Na2ZrMoO6 (sodium zirconium molybdenum oxide) [#146] | GGA-PBE (remark: doubtful: it includes the strain energy of another functional's geometry) | enthalpy of formation -2.4 eV/atom
cubic CaTiO3 | AM05 | enthalpy of formation -3.3 eV/atom; vs lab value: CaTiO3 (Pnma): formation enthalpy -1660.6 kJ/mol (298 K)